Computed values

r2SCAN + spin-orbit coupling run on tetragonal Pt9IrMg2 (space group No. 123) finished: anisotropy constant K = 3.01 MJ/m³, anisotropy energy E_ani = 3.4 meV per magnetic atom, μ₀M_spin = 0.10 T
r2SCAN+U run on monoclinic V2ZrBa3O9 (space group No. 5) finished: average volume of barium atoms by Bader partitioning = 20.8 Å3, average volume of zirconium atoms by Bader partitioning = 9.9 Å3, average volume of vanadium atoms by Bader partitioning = 7.1 Å3, average volume of oxygen atoms by Bader partitioning = 12.5 Å3